| Compound | Space group | Case | Method | Result |
|---|---|---|---|---|
| CaGaSiN | P4/nmm | - | MS-PBEl | calculated band gap 0.00 eV |
| aluminum monoxide | I4/mmm | - | GGA-PBEsol | volume 12.9 Å³ per atom |
| ZrSnSSe3 | P3m1 | at 2 GPa | LDA | volume 22.6 Å³ per atom |
| Ag$_{2}$BeGeS$_{4}$ | I$\bar{4}$ | +2.25% shear, axes [110] and [001] | r²SCAN | static dielectric constant 9.1 |
| Nb$_{2}$ScYGe$_{2}$ | P4mm | - | PET-MAD-S 1.6 (machine-learned potential) | volume 20.4 Å³ per atom |
| NiAs-type NbS | P63/mmc | -3% biaxial strain in the (10-10) plane | GGA-PBEsol | lowest optical phonon at the zone centre (negative if imaginary) 161.3 cm⁻¹ |
| GaScAl3N5 | P1 | - | PET-MAD-S 1.6 (machine-learned potential) | transverse speed of sound in a polycrystal 5.058 km/s; elastic Debye temperature 745.7 K |
| BiZnCaSrAs | Cmc2$_{1}$ | - | r²SCAN | hole mass (harmonic mean over directions) 0.133 m_e; highest zone-centre vibration of the computed cell 243.7 cm⁻¹; energy of mixing from SrCaZnAs2 and SrCaZnBi2 in the Cmc21 structure 0.716 meV/atom |